Computed values

formula, space group, system, theory, remark, result
TiNb2Zn6, P6/mmm, "(10-10) slab, 12.6 Å film", DFT (r2SCAN), -, mean distance to the nearest neighbour 2.563 Å; distance between the film's outermost nuclei 10.89 Å; shortest distance between two atoms 2.389 Å
Cd3ZnSe2Te2, Pm, "In-for-Cd substitution (site 2 of 3), 1 in 12", BEEF-vdW, -, substitution energy 0.75 eV
ordered AlP0.5As0.5, P-6m2, "(11-20) slab, 10.9 Å film", DFT (LDA), doubtful, work function 5.69 eV
Pb7S6Se, R-3, "neutral S vacancy, 28-atom cell, from the pure elements", MS1, doubtful: it includes the strain energy of another functional's geometry, defect formation energy 1.97 eV
KAgC2, P4/mmm, "(110) surface, 9.0 Å film", hybrid DFT (HSE06), -, mean distance to the nearest neighbour 1.895 Å; distance between the film's outermost nuclei 6.130 Å; shortest distance between two atoms 1.236 Å
In9Sn2Bi, P4/mmm, "neutral In vacancy (site 1 of 4), 24-atom cell", DFT (r2SCAN), -, mean outward shift of the defect site's first shell of neighbours -0.035 Å; largest shift of a host atom 0.070 Å
La3Ni2Si3, Cmcm, "(110) slab, 7.6 Å film", DFT (PBEsol), -, surface energy 1.38 J/m²
KRhTe2, R3m, -, DFT (r2SCAN), without LO-TO splitting, top optical phonon 195 cm⁻¹
NiSiO3, C2/c, "neutral O vacancy (site 1 of 3), 40-atom cell", hybrid DFT (HSE06), "doubtful: the run may have ended in a false, metastable or unconverged electronic or spin state", largest shift of a host atom 0.459 Å
Zr3RuRh2, P4/mmm, "Pd-for-Ru substitution, 1 in 4", HSEsol, -, density of states within about 0.4 eV of the Fermi level 0.619 states/eV per atom
Nb3Ge2, P4/mbm, "neutral Nb vacancy (4-fold site), 30-atom cell", DFT (PBEsol), -, density of states within about 0.4 eV of the Fermi level 0.517 states/eV per atom
Ga7P3As4, Imm2, "neutral As vacancy (site 1 of 4), 28-atom cell", hybrid DFT (HSE06), doubtful, net spin moment of the cell 0.000 μB; largest spin moment on one atom 0.000 μB